Calculated properties

Crystal & System & Theory & Remark & Lowest segregation energy, referenced to a substitutional site in bulk Al$_{3}$Sc (negative values favour segregation) [eV] \\
\hline
magnesium substituted for aluminum at the symmetrical Σ11 (113)[1$\bar{1}$0] tilt boundary in Al$_{3}$Sc with the L1_2 structure & solute coverage of one atom per 1.11 nm² & RPBE & not checked against measurements & -0.13 \\